gaseous GaF(CH3)2 was studied in ωB97M-V//r2SCAN+rVV10 (remark: only r2SCAN+rVV10 has a lab check's verdict), where its ΔE for 2 monomers → dimer, per dimer equals -1.71 eV. Within HSE06-D3(BJ)//r2SCAN+rVV10, gaseous Al(CH3)3 (remark: only r2SCAN+rVV10 has a lab check's verdict) is found to have a ΔE for 2 monomers → dimer, per dimer of -1.05 eV.